According to r²SCAN shifted to the HSE06 gap, Ca3GaP3 (Cmce) has a zero-frequency electronic refractive index of 2.84, an optical dielectric constant of 8.06, an optical constant n at 589 nm of 3.28, an optical birefringence (λ → ∞) of 0.079, an optical birefringence at 589 nm of 0.217 and a direct absorption onset at α = 1 μm⁻¹ of 1.86 eV.